Sn3Ga2In (space group I-4m2, #119) | r²SCAN (remark: doubtful: the cell and its end members may not have kept one structure) | mixing enthalpy with respect to I-4m2 GaSn and I-4m2 InSn: 14.8 meV/atom